DFT results

We ran PBEsol + Boltzmann transport with a constant mean free path on GaLaMg [P-62m] (geometry optimized at the r²SCAN level) (remark: the same calculation in r2SCAN missed its lab check; so anisotropic that a polycrystal's value can lie far from the mean) and found that its apparent carrier concentration from the magnitude of the mean Hall coefficient at 295 K is 0.219 ×10²² cm⁻³ and its μH(295 K) per nm of mean free path is 3.04 cm2/V·s.